Calculated properties

We ran PBEsol on HfZr2Al [I4/mmm] and found that its bulk modulus is 107 GPa.

We ran mBEEF on GaIn2La3 [P-3m1, no. 164] (+1.5% uniaxial strain along [11-20]) and found that its DOS within ~0.2 eV of EF is 0.581 states/eV per atom.

We ran PBEsol on NiSc2La [P4/mmm, no. 123] and found that its volume per atom is 21.7 Å³ per atom.

We ran SevenNet-0 (machine-learned potential) on IrO2 [P42/mnm, no. 136] (+1.5% uniaxial strain along [001]) and found that its strain-induced change in total energy is 1.778 meV per atom and its σ_uniaxial (tensile > 0) is 3.412 GPa.

We ran HSE06 on PbNiZr2 [P21/m, no. 11] (on the lattice of Zr2NiGe) and found that its lowest optical-branch frequency at the BZ center (negative for an imaginary mode) is 66.84 cm-1.

We ran HSE06 on ordered Si0.5Ge0.5 [P63mc, no. 186] (+1% biaxial strain in the (10-10) plane, other dimensions held) and found that its lowest optical-branch frequency at the BZ center (negative for an imaginary mode) is 68.80 cm-1.

We ran PBEsol on Rh6Al2HfSc3 [Immm, no. 71] and found that its DOS within ~0.4 eV of EF is 0.403 states/eV per atom, its polycrystalline shear modulus in the Voigt-Reuss-Hill approximation is 65.78 GPa, its modulus of elasticity (Hill average) is 175.7 GPa, its highest Γ-point phonon frequency of the simulation cell is 303.5 cm-1, its formation energy referenced to the Fm-3m phases of ScHfRh2 and ScAlRh2 is 11.27 meV per atom and its isotropic Poisson ratio (VRH) is 0.336.

We ran LDA on CsMgAgSe2 [Cmme] and found that its volume per atom is 28.1 Å³ per atom.